crystal	space group	method	remark	result
Pd5Ag2Si3	Pm	r2SCAN	-	volume 14.9 A^3/atom
Nd2Pd3Sb4	Pnma	r2SCAN+rVV10	-	ΔE_f -0.90 eV atom⁻¹
Al2As3F15	P31m	r2SCAN	-	elastic shear modulus 14 GPa; Young's modulus E 36 GPa
rhombohedral bismuth ferrite	-	a study of an altermagnet's splitting in HSE06 (with r2SCAN+U's k-mesh correction)	from a coarse k-mesh	HSE06-calculated average altermagnetic (AM) splitting of opposite-spin bands 0.052 eV
BeWN2	Pnnm	r2SCAN	-	elastic shear modulus 192 GPa; Young's modulus E 469 GPa
LaBiPdS5	Pca21	r2SCAN+rVV10	-	magnetic moment 0.00 Bohr magnetons per atom
GeIr2O7	C2221	r2SCAN	-	ΔE_f -1.07 eV atom⁻¹
TiWS4	P63/mmc	r2SCAN+rVV10	-	calculated bandgap energy 0.00 eV
Sc4MoN4	P4mm	r2SCAN	-	largest local moment 0.42 μ_B; magnetization 0.00 T; unsigned degree of spin polarisation at E_F 0.00 %; ferromagnetic stabilization energy relative to the lowest competing magnetic order -28 meV per magnetic atom
RePdP2	P21/c	r2SCAN+rVV10	-	magnetic moment 0.00 Bohr magnetons per atom
GaSiO2	Amm2	r2SCAN	-	ΔE_f -2.19 eV atom⁻¹
CsBPO4F	P3	HSEsol	-	calculated bandgap energy 7.58 eV